Calculated properties

hybrid DFT (HSE06) run on K₄V₂S₇ (potassium vanadium sulfide) (No. 12) finished: calculated E_g = 1.8 eV
r2SCAN+rVV10 run on Rb₂KGaSb₂ (rubidium potassium gallium antimonide) (No. 72) finished: hole effective mass along the c axis = 1.2 m0, hole effective mass along the b axis = 1.6 m0, hole effective mass along the a axis = 2.1 m0
DFT (r2SCAN) run on Na₄OsO₅ (sodium osmium oxide) (No. 79) finished: atomisation energy per atom including spin-orbit effects = 4.19 eV/atom
DFT (r2SCAN) run on ThMgPd₂Ge₂ (thorium magnesium palladium germanide) (No. 164) finished: average QTAIM charge of Th = 1.82 e, average QTAIM charge of Mg = 1.62 e, average QTAIM charge of Pd = -1.06 e, average QTAIM charge of Ge = -0.66 e
DFT (r2SCAN) run on intermetallic CaScZn₄ (No. 216) finished: R at λ = 450 nm = 31 %, R at λ = 550 nm = 70 %, R at λ = 633 nm = 78 %, R at λ = 650 nm = 77 %
r2SCAN+rVV10 run on Tl2PbThSe4 (P2/m) finished: energy separation between the two highest valence bands = 0.90 eV
DFT (r2SCAN) run on intermetallic Ta₃Nb₂Au₂ (No. 2) finished: calculated band gap with SOC = 0.00 eV
DFT (r2SCAN) run on Ga₂GdMg₃Y₂Zn (No. 38) finished: formation energy = -0.5 eV/atom
DFT (r2SCAN) run on NbO₁₂P₃Zr (No. 161) finished: O 2p PDOS per atom integrated over occupied states = 5.0, mean energy of the filled oxygen 2p states measured from the valence band edge = -2.79 eV
DFT (r2SCAN) run on Hf₅S₈ (hafnium sulfide) (No. 12) finished: N(E_F) with SOC = 0.31 per eV per atom, atomisation energy per atom including spin-orbit effects = 5.86 eV/atom
DFT (r2SCAN) run on CuIrS₂ (copper iridium sulfide) (No. 12) finished: m*_DOS (electrons) = 1.9 m0, effective density of states at the conduction band edge at 300 K = 6.8e+19 cm^-3, energy separation between the two lowest conduction bands = 0.73 eV, hole effective mass = 0.97 m0, m*_DOS,h = 2.2 m0, valence band effective density of states N_v at 300 K = 8.3e+19 cm^-3
DFT (r2SCAN) run on intermetallic CaMg₄Ag₅ (No. 123) finished: resistivity × MFP, worst axis = 12.6 ×10⁻¹⁶ Ω m²
r2SCAN+U run on CeKO₈S₂ (No. 2) finished: convex hull distance ΔE_hull = 0.0 meV per atom, density = 3.84 g/cm^3
DFT (r2SCAN) run on NdMnSi₂ (neodymium manganese silicide) (No. 63) finished: bulk elastic modulus = 85 GPa
r2SCAN+U run on InV₂O₆ (indium vanadium oxide) (No. 5) finished: average QTAIM charge of In = 2.08 e, average QTAIM charge of V = 2.31 e, average QTAIM charge of O = -1.12 e
DFT (r2SCAN) run on La₂Sc₃Si₄ (lanthanum scandium silicide) (No. 62) finished: average QTAIM charge of La = 1.32 e, average QTAIM charge of Sc = 1.48 e, average QTAIM charge of Si = -1.77 e
hybrid DFT (HSE06) run on Cu₂HfSSe₂ (No. 12) finished: calculated E_g = 1.4 eV
r2SCAN+rVV10 run on C₁₅H₇NO₃S (No. 2) finished: hole effective mass m_h* at 30° from the b* axis = 5.1 m0, effective hole mass 9° away from the [011] direction = 8.6 m0, m_h at 9° to the (100) plane normal = 23 m0
DFT (r2SCAN) run on Mg₂ScTi₃S₈ (magnesium scandium titanium sulfide) (No. 166) finished: density of states at the Fermi level = 0.18 per eV per atom
DFT (r2SCAN) run on intermetallic Ba₂AgGa₄Sn₃ (No. 115) finished: principal component of the electric field gradient at the barium site = -2.44 ×10²¹ V/m², EFG asymmetry parameter η at the Ba site = 0.32, magnitude of C_Q(Ba) = 13.9 MHz, highest zero-field quadrupole resonance frequency of the Ba nuclei = 7.08 MHz, principal component of the electric field gradient at the silver site = -4.74 ×10²¹ V/m², EFG asymmetry parameter η at the Ag site = 0.00
DFT (r2SCAN) run on Ni7Ge3 (C2/m) finished: atomic volume = 11 Å3/atom
DFT (r2SCAN) run on ScInSn (P21/c) finished: Sn 5s PDOS per atom integrated over occupied states = 1.4, occupied Sn 5s band centre relative to E_F = -7.29 eV, Sn 5p PDOS per atom integrated over occupied states = 2.8, occupied Sn 5p band centre relative to E_F = -2.57 eV
r2SCAN+rVV10 shifted to the HSE06 gap run on La₃BiS₆ (lanthanum bismuth sulfide) (No. 148) finished: refractive index extrapolated to infinite wavelength = 2.51, ε_∞ = 6.32, n at 589 nm = 2.70, zero-frequency electronic birefringence Δn(0) = 0.058, optical birefringence at 589 nm = 0.074, Abbe number V_d = 10
r2SCAN+rVV10 run on C₁₀H₈CuN₂O₆V₂ (No. 2) finished: linear pressure coefficient of E_g = 11.0 meV/GPa, calculated derivative of the band gap with respect to ln V = -0.26 eV, calculated change in the smallest direct energy gap per unit volumetric strain = -0.24 eV, bulk modulus (K) = 24.0 GPa
r2SCAN+rVV10 run on EuSn2P2 (R-3m) finished: optical absorption per unit volume of a small spherical particle in water between 400 and 700 nm = 7.7 μm²/μm³, optical absorption per unit volume of a small spherical particle in water between 700 and 1350 nm = 3.4 μm²/μm³
r2SCAN+U run on potassium chromium(III) sulfate (KCr(SO₄)₂) (No. 147) finished: O 2p PDOS per atom integrated over occupied states = 4.9, mean energy of the filled oxygen 2p states measured from the valence band edge = -3.44 eV
r2SCAN+rVV10 run on Br₂HPu (No. 160) finished: in-plane (ab) hole effective mass = 46 m0
r2SCAN+rVV10 run on Rb₂Cr₂US₆ (rubidium chromium uranium sulfide) (No. 12) finished: atomic volume = 25 Å3/atom
DFT (r2SCAN) run on intermetallic Mg₅PtZn₄ (No. 123) finished: Pt 5d partial density of states at the Fermi level per eV per Pt atom = 0.19, Zn 3d partial density of states at the Fermi level per eV per Zn atom = 0.004
DFT (r2SCAN) run on Ni₆InAs (nickel indium arsenide) (No. 123) finished: As 4s PDOS per atom integrated over occupied states = 1.7, occupied As 4s band centre relative to E_F = -12.60 eV, As 4p PDOS per atom integrated over occupied states = 3.7, occupied As 4p band centre relative to E_F = -5.78 eV
DFT (r2SCAN) run on NSbU (No. 129) finished: magnitude of the spin contribution to the uranium magnetic moment in the presence of SOC = 1.22 Bohr magnetons
r2SCAN+U shifted to the HSE06 gap run on BaMoF₆ (barium molybdenum fluoride) (No. 2) finished: principal index of refraction at λ = 589 nm with vibration direction 42° from c = 1.62, refractive index at 589 nm in a direction 37° from the b axis = 1.67, refractive index at 589 nm for light polarized at 45° to a = 1.70